compound, system, theory, remark, result
α-cristobalite SiO2(101) with 4.9 single silanols per nm², "reaction O-Fe(iPr-amd)* + H2O → O-Fe(OH)* + HiPr-amd (co-reactant's ligand exchange; following O-H* + Fe(iPr-amd)2 → O-Fe(iPr-amd)* + HiPr-amd; the grafted Fe is bonded to one O and one OH of the surface; iPr-amd = N,N'-diisopropylacetamidinato), 1.63 nm² cell", rev-vdW-DF2//r2SCAN+rVV10, r2SCAN+rVV10 missed its lab check on barriers; a higher saddle may lie on the way; a lower path may exist, "activation energy from the adsorbed state 0.61 eV; transition-state energy relative to the separated reactants -0.11 eV; energy barrier of the reverse surface reaction, from adsorbed products 0.98 eV; max(E_j − E_i) over all states i and later states j of the reaction path, including the desorbed state 1.66 eV"
H-terminated Si(110) (one H per surface Si atom), "etch step I2(g) → I (on a further Si) + I (on a further Si), with the surface's Si-Si parted, and Si-H formed (the first reaction of I2 near the Si-Si back bond of (*Si)(*SiH)2SiI), simulation box with 1.25 nm² in-plane area", r2SCAN+rVV10, this method missed its lab check on barriers; a lower path may exist; another bond may react more easily, activation energy from the adsorbed state 1.36 eV; transition-state energy relative to the separated reactants 0.93 eV; reverse activation barrier 0.15 eV